Simulation summary

Calculations on rhombohedral Ru<sub>4</sub>Si<sub>7</sub> (space group R3) with DFT (r2SCAN) yield an enthalpy of formation of -0.29 eV per atom.
Calculations on trigonal TiCd<sub>2</sub> (space group P-3m1) (face: (0 0 1)) with DFT-PBEsol yield a {001} Wulff area fraction of 17 %.
Calculations on tetragonal FeNi<sub>12</sub>Ga<sub>2</sub>Sb (space group I4/mmm) with DFT (r2SCAN) yield a G of 91 GPa and a Young modulus of 236 GPa.
With DFT (r2SCAN), we obtain for orthorhombic Ca<sub>5</sub>Pb<sub>2</sub>O<sub>8</sub> (space group Immm) an enthalpy of formation of -2.48 eV per atom.
Calculations on tetragonal Pt<sub>4</sub>Zn<sub>3</sub>Al (space group P4/mmm) with DFT (r2SCAN) yield a G of 76 GPa and a Young modulus of 202 GPa.
With DFT (r2SCAN), we obtain for Mg16Zr7SbO32 (space group P2/m) an enthalpy of formation of -3.10 eV per atom.
With r2SCAN+rVV10, we obtain for a hexagonal Ba<sub>3</sub>TiSnS<sub>7</sub>(20-21) slab (space group P6<sub>3</sub>) a surface energy γ of 0.60 J/m2.
With DFT (r2SCAN), we obtain for trigonal Zr<sub>27</sub>O<sub>11</sub> (space group P321) a calculated E<sub>gap</sub> of 0.00 eV.
With DFT (r2SCAN), we obtain for ZrGa2-type TiAl<sub>2</sub> a G of 90 GPa and a Young modulus of 215 GPa.
With DFT (r2SCAN), we obtain for a rhombohedral LiTlZr<sub>2</sub>S<sub>4</sub>(0001) slab (space group R-3m) a surface energy γ of 0.24 J/m2.
Calculations on orthorhombic ScHfSi<sub>4</sub> (space group Amm2) (slab: large) with DFT (r2SCAN) yield a r²SCAN adsorption energy of H of -0.84 eV, a r²SCAN adsorption energy of N of -1.49 eV and a r2SCAN-calculated ΔΔE_ads(H − N) of 0.65 eV.
With hybrid DFT (HSE06), we obtain for tetragonal NbMoS (space group P4/nmm) a calculated E<sub>gap</sub> of 0.00 eV.
Calculations on hexagonal Ir<sub>3</sub>Ga (space group P6<sub>3</sub>/mmc) with DFT (r2SCAN) yield a magnetic moment of 0.00 Bohr magnetons per atom.
Calculations on SrCaSi (space group Pnma) with r2SCAN+rVV10 yield a volumetric mass density of 2.88 g/cm³, a formation energy ΔE<sub>cp</sub> relative to the most competing phases of -20 meV atom⁻¹ and a cohesive energy per atom of 3.55 eV per atom.
With DFT (r2SCAN), we obtain for the (112) surface of Ti2MnRu3Si2 (space group P-4m2) a surface energy γ of 2.33 J/m2.
With hybrid DFT (HSE06), we obtain for trigonal Sr<sub>4</sub>Ta<sub>2</sub>O<sub>9</sub> (space group P-3c1) a volume of 15.3 Å^3/atom.
Calculations on a triclinic Ag<sub>13</sub>Zn<sub>2</sub>(010) slab (space group P-1) with DFT (r2SCAN) yield a surface energy γ of 0.98 J/m2.
Calculations on monoclinic Cu<sub>6</sub>PtO<sub>8</sub> (space group C2/m) with hybrid DFT (HSE06) yield an enthalpy of formation of -0.56 eV per atom.
With r2SCAN+rVV10, we obtain for trigonal LaO (space group P-3m1) (remark: the magnetic order is undecided) a maximum atomic magnetic moment μ<sub>max</sub> of 0.09 μB, a magnetization of 0.04 T and a spin polarization ratio at the Fermi energy (absolute value) of 20 %.
With r2SCAN+rVV10, we obtain for monoclinic Ag<sub>12</sub>Cd<sub>12</sub>ScGa<sub>11</sub>Te<sub>36</sub> (space group Cm) (no spin) an enthalpy of formation of -0.38 eV per atom.
Calculations on orthorhombic Mn<sub>2</sub>GeO<sub>6</sub> (space group Pbcn) with DFT (r2SCAN) yield an enthalpy of formation of -1.92 eV per atom.
Calculations on cristobalite-type GeO<sub>2</sub> (space group P4<sub>1</sub>2<sub>1</sub>2) with DFT (r2SCAN) yield a compression modulus of 20 GPa. In the lab, GeO2 (rutile type, P42/mnm) shows a bulk modulus of 265 GPa (K' fixed at 4, high-pressure X-ray diffraction).
With DFT (r2SCAN), we obtain for tetragonal FePt<sub>2</sub>Cd (space group I4/mmm) a magnetic moment of 0.99 Bohr magnetons per atom.
With DFT (r2SCAN), we obtain for monoclinic Zr<sub>3</sub>N<sub>4</sub> (space group C2/c) a calculated E<sub>gap</sub> of 1.41 eV. Experiment gives Zr3N4 (phase not stated) a band gap of 2.2 eV (approximate value).
With r2SCAN+rVV10, we obtain for monoclinic C<sub>6</sub>H<sub>5</sub>O<sub>3</sub>N (space group P2<sub>1</sub>) an enthalpy of formation of -0.43 eV per atom.
With DFT (r2SCAN), we obtain for the (110) surface of NaBTeO5 (space group C2/c) an ionization energy of 6.35 eV.
Calculations on orthorhombic RbTcO<sub>4</sub> (space group Pbcn) with r2SCAN+rVV10 yield a calculated E<sub>gap</sub> of 3.86 eV.
Calculations on triclinic (NH<sub>4</sub>)<sub>3</sub>KSn<sub>4</sub>F<sub>12</sub> (space group P1) with HSEsol yield an enthalpy of formation of -1.61 eV per atom.
Calculations on a cubic MgNi<sub>3</sub>N(111) slab (space group Pm-3m) with DFT (r2SCAN) (remark: on (111), nearest to Ni) yield a H<sub>2</sub> dissociation barrier starting from the gas-phase molecule at the r2SCAN level of 0.22 eV.
With hybrid DFT (HSE06), we obtain for cubic Ca<sub>6</sub>ZrO<sub>8</sub> (space group Fm-3m) a calculated min. direct gap of 5.76 eV.
Calculations on CuVF6 (space group P-1) with a search for hops corrected in HSE06 (with a learned potential, which alone relaxed some or all structures) (remark: here with no correction for the supercell's size) yield a HSE06 hybrid-functional 3D percolation barrier for fluorine vacancy hopping of 1.03 eV.
With DFT (r2SCAN), we obtain for orthorhombic Ga<sub>23</sub>Sn<sub>2</sub>As<sub>23</sub> (space group Pmm2) a G of 45 GPa and a Young modulus of 112 GPa.